DFT results

We ran PET-OMat-S (machine-learned potential) on Ti₅Co₆Ni in Immm, #71 and found that its volume is 12.6 Å³/atom.
We ran HSE06 on a Pb-on-As substitution (Pb_As) in Cu₃AsTe₄ in Pmn2₁, #31 (site fraction 1/4) and found that its substitution energy is -0.23 eV.
When Zr₄IrGa in I422, #97 is calculated with PBEsol, the elastic constant C33 is 173.1 GPa, the elastic constant C44 is 51.27 GPa, the Poisson's ratio (Hill average) is 0.367, the longitudinal speed of sound in a polycrystal is 4.596 km/s, the transverse speed of sound in a polycrystal is 2.106 km/s and the elastic Debye temperature is 262.8 K.
When Ag₃MnF₇ in Cm, #8 is calculated with PBEsol, the energy of formation is -1.57 eV/atom.